## LiAgGa2Te4 (I-4)
r²SCAN results
volumetric mass density: 5.24 g/cm³
energy above the convex hull of competing phases: 0 meV atom⁻¹
atomization energy per atom: 2.94 eV atom⁻¹

## Gd3CNF2 (No. 164)
r²SCAN+rVV10 results
volumetric mass density: 8.11 g/cm³
energy above the convex hull of competing phases: 68 meV atom⁻¹
atomization energy per atom: 6.22 eV atom⁻¹